HSE06 on r2SCAN geometries gives an In atom (bonded to 5 O; 3.09 Å from the defect) at interstitial H (charge +1; as a hydroxyl; nearest metals Zn at 2.5 Å, Zn at 2.5 Å, In at 2.7 Å, In at 2.7 Å and In at 2.8 Å) in In-Zn-O in the amorphous phase (In:Zn at. ratio 5:1) (remark: such values missed their lab check, which had only other elements; a learned potential made the glass) a quadrupole coupling constant C_Q of ¹¹⁵In of -261 MHz.

HISS predicts that C on O's site with added H near the interface of amorphous Al2O3 on β-Ga2O3(-201) (depth 0.8 Å in β-Ga2O3 (from interface 1)) (remark: one site in one model; the defect moves or rebonds away from this site; the passivant doesn't stay bonded at the defect; an unsure charge correction; not checked against measurements) has a passivation reaction energy (negative if exothermic) exchanging atoms with H2 molecules (Fermi level at mid-gap of β-Ga2O3) of -0.89 eV.